Computed values

## PdNi3 [Cmmm]
WC results
remark: doubtful: it includes the strain energy of another functional's geometry
formation enthalpy: 0.06 eV per atom